{"formula": "C₂SiTi", "sg": "P6₃mc", "case": "phosphorus substituting for carbon (next to 1 Si and 3 Ti), 1 in every 16 substituted", "xc": "PBEsol", "remark": "doubtful: it includes the strain energy of another functional's geometry", "substitutional energy [eV]": 1.42}
{"formula": "Zr2AlC MAX phase", "sg": "P63/mmc", "case": "S substituting for C, 1 in 8", "xc": "PBEsol", "substitutional energy [eV]": -1.02}
{"formula": "BeCd₂Mg₂Te₅", "sg": "Cm", "case": "antimony substituting for tellurium (site 3 of 5), 1 in every 15 substituted", "xc": "r2SCAN", "substitutional energy [eV]": 2.33}
{"formula": "Hg₂La", "sg": "P6/mmm", "case": "calcium substituting for lanthanum, -3% (0001) epitaxial strain, dopant fraction 1/12", "xc": "PBE", "substitutional energy [eV]": 0.00}
{"formula": "CNTi₄", "sg": "Cmmm", "case": "tin substituting for titanium (next to 2 C and 1 N), 1 in every 16 substituted", "xc": "PBEsol", "substitutional energy [eV]": 3.22}
{"formula": "ordered Ga₀.₇₅Al₀.₂₅N", "sg": "P3m1", "case": "phosphorus substituting for nitrogen (site 1 of 4), 1 in every 16 substituted", "xc": "MACE-MPA-0 (machine-learned potential)", "substitutional energy [eV]": 2.96}
{"formula": "ordered WS₁.₅Se₀.₅", "sg": "C2/m", "case": "bismuth substituting for tungsten (next to 4 S and 2 Se), 1 in every 8 substituted", "xc": "LDA", "remark": "doubtful: it includes the strain energy of another functional's geometry", "substitutional energy [eV]": 6.24}
{"formula": "GeO₈SiSnTi", "sg": "Imm2", "case": "nitrogen substituting for oxygen (next to 1 Ge, 1 Si and 1 Ti), 1 in every 24 substituted", "xc": "MACE-MPA-0 (machine-learned potential)", "substitutional energy [eV]": 4.40}
{"formula": "Ge₃Hf₃N₈", "sg": "P6̄", "case": "bismuth substituting for germanium, 1 in every 6 substituted", "xc": "PET-OMat-S (machine-learned potential)", "substitutional energy [eV]": 2.94}
{"formula": "NbO₅Ta", "sg": "Pm", "case": "zirconium substituting for tantalum, 1 in every 4 substituted", "xc": "revTPSS", "remark": "doubtful: it includes the strain energy of another functional's geometry", "substitutional energy [eV]": 0.56}
{"formula": "Ga2PAs", "sg": "P3m1", "case": "Ge substituting for Ga (site 1 of 6), 1 in 18", "xc": "PET-OMat-S (machine-learned potential)", "substitutional energy [eV]": 0.99}
{"formula": "NaCl-type lanthanum arsenide", "case": "zirconium substituting for lanthanum, 1 in every 27 substituted", "xc": "PBE", "remark": "doubtful: it includes the strain energy of another functional's geometry", "substitutional energy [eV]": 1.09}